Simulation summary

Compound, Space group, Functional, Formation energy [eV/atom]
triclinic Mn7(PO4)6, P-1, r2SCAN+U, -2.37
tetragonal Na2MgH4, I4/mmm, r2SCAN+rVV10, -0.30